Computed values

r2SCAN+rVV10 predicts that Mo-site Fe in free-standing 2H-MoTe$_{2}$ single layer has a stable defect charge q (E$_{F}$ = midgap) of 0.00 e.
ωB97M-V//ωB97X-D3(BJ) predicts that gaseous Al(OEt)2 (name: diethoxoaluminium) has a cation energy change on optimisation from the neutral molecule's geometry (cation isomerises) of -1.33 eV and an E(anion//anion) − E(anion//neutral) of -0.44 eV.
LAK on r2SCAN geometries gives the metal atom (of those within 4 Å) whose 1s level changes most at interstitial H (charge +1) in amorphous In-Zn-O with In:Zn = 1:1 (remark: such values missed their lab check; a learned potential made the glass; some sites aren't minima in HSE06; some sites include a lasting rearrangement of the glass) an absolute ⁶⁷Zn C_Q (mean of 7 sites where that metal is Zn) of 29.0 MHz, a smallest absolute ⁶⁷Zn NQCC (C_Q) of 7 sites with Zn in that position of 14.2 MHz, a maximum absolute nuclear quadrupole coupling constant C_Q of zinc-67 among 7 sites where that atom is zinc of 52.7 MHz and a 1σ variation over 7 Zn sites in the unsigned ⁶⁷Zn NMR quadrupolar coupling C_Q of 13.1 MHz.
r2SCAN+rVV10 on rescaled r2SCAN geometries gives nitrogen trapped by the aluminum vacancy in purple plague (AuAl$_{2}$) [Fm$\bar{3}$m] (N–Al coordination number 4, V_Al rearranged to V_Au + Au_Al, vacancy E$_{f}$ included, references: NH$_{3}$ (giving off H$_{2}$) for N, the pure element for Al) (remark: not checked against measurements) a solution energy without ZPE correction of 2.85 eV and a solution energy including r2SCAN zero-point energy of 2.41 eV.
HSE06 predicts that a Si dangling bond (backed by three O) with added H near the interface of nitrided SiO2 on Si0.75Ge0.25(110) strained to Si (in the amorphous SiO$_{2}$, 6.1 Å away from interface 1) (remark: one site in one model; a lower structure may be missing; this method missed its lab check) has a passivation energy ΔE$_{pass}$ w.r.t. molecular H$_{2}$ at E$_{F}$ − E$_{VBM}$ = E$_{g}$/2 in Si$_{0.75}$Ge$_{0.25}$ (< 0 if exothermic) of -1.94 eV.
r2SCAN with semicore states gives an In atom (bonded to 5 O at 2.05 to 2.24 Å) (the lower in coupling of 2 such) in amorphous In-Ga oxide (In:Ga = 3:1) (defect-free, quenched sample 3) (remark: such values missed their lab check, which had only other elements; a learned potential made the glass) a quadrupole coupling constant C_Q of ¹¹⁵In of 102 MHz.
r2SCAN+rVV10 + harmonic transition-state theory on rescaled rev-vdW-DF2 geometries and vibrations gives inward N diffusion at Al(111) (nitrogen coverage 2.0 nm⁻², from the most favorable site on the surface to the most favorable one at most 2.15 Å beneath it) (remark: a lower route may have been missed) a decadic logarithm of the 200 °C rate coefficient in s⁻¹ of -0.5, a decadic logarithm of the 300 °C rate coefficient in s⁻¹ of 1.9 and a decadic logarithm of the 400 °C rate coefficient in s⁻¹ of 3.5.
rev-vdW-DF2//r2SCAN+rVV10 predicts that the reaction Mo(CO)6 → MoC6O6(NH2)* (in which the surface's Si-N bond parts, with what it took from the surface in brackets) at a full inhibitor layer of butanoic acid (bound by nPrCOOH + NH2* → C4H7O2* + NH3; 4.3 per nm²) on amorphous Si$_{3}$N$_{4}$ film surface with NH$_{2}$ and NH site densities of 4.3 and 4.3 nm⁻², respectively (simulation cell cross-section 1.16 nm²) (remark: not checked against measurements; an unconfirmed saddle; its edge-sharing tetrahedra may be unusually reactive; one patch of a glass that a learned potential made; the slab has a lower form) has a transition-state energy relative to the separated reactants of 2.01 eV, an activation energy from the adsorbed state of 2.40 eV and a TS energy on the inhibited surface relative to that on the uninhibited surface, each at its best site of 0.97 eV.
LDA predicts that ZrO$_{2}$ (Pca2₁) doped with Si at 6.25% of the cation sublattice (Zr$_{30}$Si$_{2}$O$_{64}$ SQS (one configuration), (001) film strained biaxially by -2%, collective polarization reversal, anions crossing the cation planes, Pbcm-mediated) (remark: the same calculation in r2SCAN+rVV10 missed its lab check; real films switch at far lower fields) has a forward intrinsic coercive field (maximum-slope estimate from the switching path) of 15.9 MV/cm and a homogeneous-switching coercive field from the path's steepest slope, backward of 15.5 MV/cm.
RPBE on r2SCAN+rVV10 geometries predicts that single Pd atom on free-standing ML 1T-TiS$_{2}$ with a top-bottom S vacancy pair at the shortest possible separation (remark: not checked against measurements; the empty opening is metastable; a trap on the path costs more to leave; assumes that the spin changes freely) has a ΔE‡ for passage through the sheet, relative to the landing site of 0.24 eV.
r2SCAN+rVV10 gives the reaction H(surface) + 1/2 I2(g) → I(surface) + 1/2 H2(g) on Si(100)-(2×1), with one H on each dimer atom, after replacing 3.4 H per nm² by I (1.18 nm² cell) (remark: this method missed its lab check on metals) an average ΔE of reaction over the coverage range from zero to the present coverage of -1.01 eV.
rev-vdW-DF2 gives RuO$_{4}$* on Al-terminated RuAl(100) precovered by CH$_{3}$CH(CH$_{2}$)CH$_{3}$* at 2.8 nm⁻² (cell cross-section 1.07 nm^2) (remark: the surface itself rearranges; the layer rearranges into a higher form than its reference, and a lower one may exist) an adsorption-induced work function shift Δφ of 0.95 eV and a harmonic ν$_{max}$ of the adsorbate of 521 cm⁻¹.
RPBE//rev-vdW-DF2 predicts that atomic I adsorbate/Ir(111) system (remark: the same calculation in rev-vdW-DF2 missed its lab check) has a chemisorption or physisorption energy (negative if bound) of -2.37 eV and a reaction energy of formation from gaseous HI and gaseous H$_{2}$ of -1.34 eV.
a collision-limit estimate on ωB97M-V//PBE0-D3(BJ) predicts that the gas-phase reaction Si(OtBu)4 → Si(OtBu)3 + OtBu (remark: not checked against measurements) has an upper-bound log10 k(p→∞) at 200 °C, with k in s⁻¹ of -38.2, an upper-bound log10 k(p→∞) at 300 °C, with k in s⁻¹ of -27.7 and an upper-bound log10 k(p→∞) at 400 °C, with k in s⁻¹ of -20.4.
HSE06 on r2SCAN geometries predicts that an O atom (bonded to 4 In; 2.74 Å from the defect) at an O vacancy holding two H (charge 0; as two H on metals; the missing O was bonded to 3 In and 1 Zn; nearest metals In at 2.1 Å, In at 2.1 Å, In at 2.1 Å, In at 3.3 Å and In at 3.8 Å) in amorphous In-Ga-Zn oxide (In:Ga:Zn = 4:1:1) (remark: such values missed their lab check; a learned potential made the glass; includes a lasting rearrangement of the glass) has a ¹⁷O QCC (C_Q) of 1.41 MHz.
r2SCAN+rVV10//rev-vdW-DF2 gives vanadium(III) fluoride (VF$_{3}$) [R$\bar{3}$c] (remark: not checked against measurements; open d shells are described poorly without a U) a heat of formation of -3.32 eV/atom. When VF3 (R-3c) is measured, the formation enthalpy is -319 kcal/mol, or -3.46 eV/atom (298 K).
ωB97X-D3(BJ) gives the gas-phase ligand exchange MoCp(CO)2(NO) + AlH3 → MoH(CO)2(NO) + AlH2Cp a molar entropy of the transition structure for elementary step 1 of 2 on the singlet PES relative to the separated reactants (298 K, 1 bar) of -158.7 J/(mol K) and a ΔE$_{ZPE}$ (separated reactants → transition state of singlet step 1 of 2) of 5.4 kJ mol⁻¹.
rev-vdW-DF2 with HSE06 band edges gives interstitial F (F$_\text{i}$) in indium gallium zinc oxide (ZnInGaO$_{4}$) [R3m] (using elemental reference phases for the atomic chemical potentials) (remark: a lower state may be missing; not checked against measurements) a defect formation energy at mid-gap of 0.13 eV and a q minimizing the formation energy E$_{f}$(q) at E$_{F}$ = E$_{g}$/2 above the VBM of -1 e.
ωB97M(2)//PBE0-D3(BJ) predicts that the gas-phase reaction SbMe2(OH) → SbMe2 + OH (remark: not checked against measurements) has a BDE at 298 K of 353.2 kJ mol⁻¹.
LAK on r2SCAN geometries gives an In atom (bonded to 6 O; 2.63 Å from the defect) at interstitial H (charge -1; as a hydroxyl; nearest metals In at 2.4 Å, In at 2.6 Å, Zn at 2.6 Å, In at 2.6 Å and In at 3.3 Å) in amorphous In-Ga-Zn-O (In:Ga:Zn = 2:1:1) (remark: such values missed their lab check, which had only other elements; a learned potential made the glass; it may ionize in a larger cell; metals trap two of the electrons, and in HSE06 such forms are almost never as stable as charge +1) a quadrupole coupling constant C_Q of ¹¹⁵In of 209 MHz.
rev-vdW-DF2 on r2SCAN+rVV10 geometries predicts that single Mo atom on unsupported 1H-phase MoSe$_{2}$ monolayer with one substitutional O at an upper-face Se site (remark: the same calculation in r2SCAN+rVV10 missed its lab check) has an adsorption energy at the most stable site, relative to the isolated atom (positive = bound) of 3.26 eV, a saddle-point energy for passing through, measured from the free-atom limit of -1.17 eV, a most favourable site energy, adatom on the perfect sheet taken as zero of -2.14 eV and an energy of the penetration transition state referenced to the adatom on the pristine sheet of -0.06 eV.
DD-PBE0 on HSE06 geometries gives a Cr substitutional on Al (Cr$_\text{Al}$) in sapphire (alumina) (charge 0, spin 3/2, about C3 symmetry, nucleus: Cr with 6 O at 1.94 to 1.99 Å, part of the defect and with the most spin) a Voronoi atomic spin population ρ of 2.833 electrons.
r2SCAN predicts that a substrate-free layer, 0.62 nm thick, parallel to the (111) plane of nickel disilicide (NiSi$_{2}$) [Fm$\bar{3}$m] (6 atomic layers, Si termination top and bottom, bulk-truncated d$_{12}$(Si–Ni) = 0.78 Å) (remark: not checked against measurements) has an energy per atom relative to the bulk crystal at 0 K of 0.309 eV/atom and an excess energy per unit nominal surface area at 0 K of 1.18 J/m^2.
r2SCAN predicts that Hf substituting for Ga, with H added, near the a-HfO$_{2}$/a-InGa$_{3}$Zn$_{2}$O$_{8}$ interface (in the amorphous InGa$_{3}$Zn$_{2}$O$_{8}$, 2.8 Å away from interface 1) (remark: one site in one model; this method missed its lab check) has a d(O-H), q = +2 of 1.002 Å, a ν̃_harm(O-H), charge state +2 of 2961 cm⁻¹, an anharmonic ν(O-H), q = +2 of 2533 cm⁻¹, a harmonic O-D stretching-mode wavenumber in the +2 charge state of 2156 cm⁻¹ and an anharmonic O-D stretch wavenumber at charge state +2 of 1935 cm⁻¹.